Calculations on ScHf3N (P3m1) with r2SCAN meta-GGA yield a D_calc of 10.78 g/cm3, an energy above the convex hull of competing phases of 52 meV atom⁻¹, a cohesive energy of 6.41 eV per atom and a DOS at E_F of 0.48 per eV per atom. With r2SCAN, from the optical spectrum, we obtain for LaAu3Si2 (Cmcm) a plasma frequency ω_p of the free electrons of 4.70 eV. Calculations on chalcopyrite magnesium silicon arsenide with r2SCAN+rVV10 yield a modulus of rigidity (G) of 32 GPa and a Young's modulus of elasticity of 82 GPa. With r2SCAN's bands fitted to HSE06's (with spin-orbit coupling), we obtain for BaCu2GeSe4 (P3_121) a SOC-included HSE06 gap of the input bands of 1.53 eV. Calculations on Sr5Si2P (I4/mcm) with r2SCAN meta-GGA yield an E_form of -0.69 eV per atom. Calculations on WCo2B4 (Immm) with r2SCAN meta-GGA yield a D_calc of 10.07 g/cm3, an energy above the convex hull of competing phases of 37 meV atom⁻¹, a cohesive energy of 6.29 eV per atom and a DOS at E_F of 0.22 per eV per atom. Calculations on HgSb2 (I4122) with r2SCAN+rVV10 yield a volume per atom of 31.9 Å³ per atom. Calculations on AgCuAl2S4 (I-42m) with ensemble Monte Carlo (on r2SCAN's valleys corrected by HSE06) yield a relative decrease in electron velocity between the peak-velocity field and twice that field of 33 %, a maximum of the electron velocity–field curve of 1.84 10⁷ cm/s, a field required for 90% of maximum electron velocity of 57 kV/cm, an electron drift mobility in the field direction from Monte Carlo simulation of 580 cm²/(V s), a field strength at which the electron drift velocity v_d peaks of 78 kV/cm and an average energy per electron in an electric field of 100 kV/cm of 0.398 eV. With HSE06 with spin-orbit coupling where it matters, over all directions, we obtain for Ag2InGaSe4 (I-4) a m_e* of 0.12 m0. Calculations on a (130)-oriented In2Te2S surface (Cc) with r2SCAN+rVV10 yield a specific surface energy of 0.48 J/m². Calculations on Hf2MoSi2 (P4/mbm) with the Boltzmann equation for a metal (r2SCAN, scaled by Ziman's formula, with PBEsol's spin-orbit correction) yield a phonon-limited resistivity at 77 K from the Ziman formula (r2SCAN, including any spin-orbit correction) of 7.95 μΩ cm. With r2SCAN meta-GGA, we obtain for Sr3ZnAl4 (P6_3mc) (spin-orbit: if heavy) a lowest principal value of ρ_e-ph at 300 K from r2SCAN with any correction for spin-orbit interaction of 37.97 μΩ cm, a r2SCAN electrical resistivity anisotropy ratio (max/min, including any SOC correction) of 1.50, a phonon-limited resistivity at 77 K from the Ziman formula (r2SCAN, including any spin-orbit correction) of 6.61 μΩ cm, a temperature coefficient of the phonon-limited resistivity at 300 K (r2SCAN, with any spin-orbit correction) of 0.365 % per K, an electron transport relaxation time τ_tr at 300 K (Drude model, r2SCAN, incl. any SOC correction) of 11.4 fs and an ω_p (r2SCAN + SOC correction, if any) of 3.18 eV. Calculations on HgWN2 (P63/mmc) with Boltzmann equation in r2SCAN (remark: without scattering by electrons; metallic, and in good metals electrons carry most of the heat; the lattice part leaves out scattering by electrons, so may be too high) yield an anisotropy factor κ_lat(max)/κ_lat(min) at T = 300 K from the BTE with the r2SCAN meta-GGA of 2.14, a 300 K lattice thermal conductivity (LTC) in the lowest-κ direction from r2SCAN Boltzmann transport calculations of 35.42 W m⁻¹ K⁻¹, an isotropic average of the lattice thermal conductivity tensor at 300 K (Boltzmann transport, r2SCAN meta-GGA) of 62.25 W m⁻¹ K⁻¹ and a r2SCAN orientationally averaged lattice thermal conductivity κ_lat for 50 nm grains at 300 K of 20.0 W m⁻¹ K⁻¹. Calculations on Ba2GdCu3O6 (P4/mmm) with HSE06 hybrid DFT (remark: with a line 84% as strong at 574 cm⁻¹) yield a ν of the strongest IR band at the HSE06 level of 336 cm⁻¹. With a fit to the RPA's screening (on r2SCAN's bands), we obtain for SrZn2As2 (P-3m1) a screening wavenumber of 1.23 Å⁻¹. Calculations on alpha-calcium with DFT (PBEsol) yield an electrical resistivity at 300 K of 10.7 μΩ cm. As measured, it has a resistivity of 3.5 μΩ cm (293 K). With r2SCAN meta-GGA, we obtain for Ba3Pt2 (R-3) a modulus of rigidity (G) of 12 GPa and a Young's modulus of elasticity of 33 GPa. With r2SCAN meta-GGA, we obtain for L12 Fe3Ga (Pm-3m) a theoretical bandgap energy of 0.00 eV. Calculations on MgZn3Te4 (I-42m) with r2SCAN meta-GGA yield a modulus of rigidity (G) of 21 GPa and a Young's modulus of elasticity of 55 GPa. Calculations on NaBaSbS3 (P2_1/c) with r2SCAN meta-GGA yield a lattice thermal conductivity along the a axis at 300 K from the Boltzmann transport equation with r2SCAN of 1.04 W m⁻¹ K⁻¹, a lattice thermal cond. κ_latt ∥ b (T = 300 K, r2SCAN, Boltzmann eq.) of 0.91 W m⁻¹ K⁻¹, a c-axis phonon thermal conductivity κ_ph at T = 300 K (Boltzmann transport equation, r²SCAN meta-GGA) of 1.02 W m⁻¹ K⁻¹, a Λ at κ_cum/κ_L = 0.5 (r2SCAN phonon BTE, 300 K) of 19.2 nm, an isotope-pure κ_ph at T = 300 K, averaged over directions (BTE, r2SCAN) of 1.01 W m⁻¹ K⁻¹ and a four-phonon scattering fraction for heat-carrying modes at 300 K from the Boltzmann transport equation with r2SCAN of 8.6 %. Calculations on a (001)-oriented Hg4Se3S surface (P-4m2) with r2SCAN+rVV10 yield a specific surface energy of 0.25 J/m². Calculations on Cu2InBSe4 (I-4) with r2SCANh yield a static dielectric constant of 10.5. With HSE06 with spin-orbit coupling where it matters, averaged at 300 K, over all directions, we obtain for Cd2Si2As3P (C2) a HSE06 mean hole effective mass m_h* of 0.32 m0. With r2SCAN meta-GGA, we obtain for yttrium indium oxide (P6_3cm) an E_form of -2.86 eV per atom.